Simulation summary

| Crystal | Symmetry | Theory | Result |
|---|---|---|---|
| KLiO | P4/nmm, tetragonal | PET-OMat-S (machine-learned potential) | bulk modulus B0 35 GPa |
| Cd3STe2 | Imm2, orthorhombic | PBEsol+D3(BJ) | calculated direct gap Eg,dir 0.675 eV |